Simulation summary

Formula; Symmetry; System; expt.; Method; Remark; Result
Ti2SrBaO6; P4/mmm; -; -; MS2; doubtful; orientationally averaged effective hole mass (harmonic average) 1.177 m0
TiZrCa2O6; P4mm; -; -; PBE; doubtful; orientationally averaged effective hole mass (harmonic average) 1.603 m0
ZrAl2SrO6; R32; -; -; PBEsol; doubtful; orientationally averaged effective hole mass (harmonic average) 1.931 m0
TaKS3; R3c; -; -; PBEsol; doubtful; orientationally averaged effective hole mass (harmonic average) 0.905 m0
Al6PAs3Sb2; P3m1; at 6 GPa; -; optB88-vdW; -; orientationally averaged effective hole mass (harmonic average) 0.294 m0
AlSb; F-43m; +2% biaxial strain in the (001) plane; unstrained AlSb (F-43m): hole mass = 0.4 m_e; SCAN; -; "orientationally averaged effective hole mass (harmonic average) 0.173 m0; strain energy 6.206 meV per atom; mean in-plane stress σ_∥ (positive = tensile) 1.660 GPa"
AlGa2ScO6; P-6m2; -; -; PBE; -; orientationally averaged effective hole mass (harmonic average) 0.703 m0
VGaO4; Cmmm; -; -; LDA (VWN); -; orientationally averaged effective hole mass (harmonic average) 1.980 m0
fluorite ZrO2; -; -; -; RPBE; -; orientationally averaged effective hole mass (harmonic average) 0.703 m0
TiO2; Fm-3m; lattice parameters set to ZrO2 values; unstrained TiO2 (anatase, I41/amd): hole mass = 0.8 m_e; BLYP; -; orientationally averaged effective hole mass (harmonic average) 0.566 m0
BaSrSnTiO6; Pmm2; -; -; TPSS; doubtful; orientationally averaged effective hole mass (harmonic average) 1.108 m0
Zr2SrBaO6; Amm2; uniaxial [001] strain of +1%, laterally clamped; -; LDA; -; orientationally averaged effective hole mass (harmonic average) 1.320 m0
AgSbHf2O6; R3; -; -; PBE; doubtful; orientationally averaged effective hole mass (harmonic average) 2.140 m0
Y2GeSnO7; Cm; (010) plane strained biaxially by -2.25%; -; PBE; doubtful; orientationally averaged effective hole mass (harmonic average) 2.366 m0
YB3O6; Ibam; (100) plane strained biaxially by -1.2%; -; PBEsol; -; "orientationally averaged effective hole mass (harmonic average) 2.498 m0; strain energy 3.652 meV per atom; mean in-plane stress σ_∥ (positive = tensile) -5.124 GPa"
Mg6O5S; P2/m; ε_[010] = -0.75%, uniaxial; -; PBEsol; doubtful; orientationally averaged effective hole mass (harmonic average) 0.541 m0
Ga2BP3; Imm2; at 5 GPa; -; GLLB-SC; -; orientationally averaged effective hole mass (harmonic average) 0.265 m0
NbTaO5; Pm; (001) plane strained biaxially by -2%; -; PBEsol; doubtful; orientationally averaged effective hole mass (harmonic average) 2.234 m0
TiCuKN2; P-4m2; (001) plane strained biaxially by +0.5%; -; LDA; -; orientationally averaged effective hole mass (harmonic average) 1.377 m0
YSnSbTe4; -; two-dimensional structure, lattice parameters set to SnBiSbTe4 values; -; revTPSS; -; orientationally averaged effective hole mass (harmonic average) 0.233 m0
YGaAl2N4; C2/m; -; -; LDA; -; orientationally averaged effective hole mass (harmonic average) 0.465 m0
LiAsO3; R-3c; (0001) plane strained biaxially by +1.5%; -; RPBE; doubtful; orientationally averaged effective hole mass (harmonic average) 1.666 m0
GeSi11; P-4m2; (001) plane strained biaxially by +2.4%; -; GFN1-xTB (tight binding); doubtful: the gap is so narrow that the bands may be inverted; orientationally averaged effective hole mass (harmonic average) 0.309 m0
geikielite (TiMgO3); -; at 2.5 GPa; -; PBEsol; doubtful; orientationally averaged effective hole mass (harmonic average) 2.438 m0